DFT results

[r2SCAN+SOC] BaCaAg2Sn2 (space group Imm2), -2.25% biaxial strain in the (100) plane: electronic DOS in a window of about ±0.2 eV centered on the Fermi energy = 0.268 states/eV per atom, strain energy = 7.057 meV/atom, mean in-plane stress σ∥ (positive = tensile) = -1.884 GPa
[PET-OMAD-S (machine-learned potential)] Hg6S5Se (space group No. 160): bulk elastic modulus = 56 GPa
[hybrid DFT (HSE06)] Hf2TiRu3Fe3Sn3 (space group Imm2), on the lattice of Hf2TiRu3Fe3Ge3: calculated min. direct gap = 1.222 eV
[DFT (r2SCAN)] P3Sn (space group No. 25), keeping the SnAs3 lattice (remark: without LO-TO splitting): highest phonon wavenumber at q = 0 (without LO–TO splitting) = 344 cm-1